DFT results

Crystal	Space group	Case	Method	Remark	Ca 2p BE shift referenced to the calcium-on-hafnium defect with charge -2 [eV]	Ca 2p initial-state CLS vs. Ca_Hf (q = -2) [eV]	Final-state screening term in ΔEB(Ca 2p) relative to Ca_Hf(q = -2) [eV]
monoclinic hafnium oxide	No. 14	Ca–vacancy complex (CaHf–VO), charge -2, on the O site with 3 Hf at 2.04 to 2.14 Å, atom: Ca with 6 O at 2.20 to 2.46 Å, part of the defect	r2SCAN ΔSCF	such values missed their lab check, which had only other elements	-0.27	0.31	-0.58